First-principles data

Q: What does r²SCAN give for the (110) Heusler Ni2ZrSn surface (no spin)?
A: The vacuum work function is 4.04 eV.

Q: What does PBE give for the (211) tetragonal La-Tl compound La5Tl3 surface [I4/mcm, tetragonal]?
A: The vacuum work function is 2.71 eV.

Q: What does r2SCAN+rVV10 give for the (001) tetragonal Pa-Mo compound Pa2Mo surface [I4/mcm, tetragonal]?
A: The vacuum work function is 3.70 eV.

Task: estimate the r2SCAN+rVV10 result for the (010) CrB-type MoB surface.
Answer: vacuum work function 4.68 eV

Task: estimate the r²SCAN result for a (100) slab of monoclinic silver copper oxide (AgCuO2) [C2/m, monoclinic].
Answer: vacuum work function 5.82 eV

Task: estimate the r²SCAN result for a (100) slab of tetragonal actinium palladium silicide (AcPd2Si2) [I4/mmm, tetragonal].
Answer: vacuum work function 3.77 eV

Q: What does PBE give for a (10-17) slab of rhombohedral potassium zirconium selenide (KZrSe2) [R-3m, rhombohedral]?
A: The vacuum work function is 2.32 eV.

Task: estimate the r2SCAN+rVV10 result for the (011) orthorhombic La5P4Se surface [Immm, orthorhombic].
Answer: vacuum work function 3.13 eV

Q: What does r²SCAN give for the (001) surface of CsIr2Si2 [I4/mmm]?
A: The vacuum work function is 1.01 eV.

Task: estimate the PBE result for the (0001) surface of NiCuSb2 [P-3m1] (no spin).
Answer: vacuum work function 4.17 eV

Q: What does r2SCAN+rVV10 give for the (01-12) surface of HfCu2As2 [P-3m1]?
A: The vacuum work function is 4.47 eV.

Q: What does PBE give for the (001) tetragonal ZrSiTe surface [P4/nmm, tetragonal]?
A: The vacuum work function is 4.72 eV.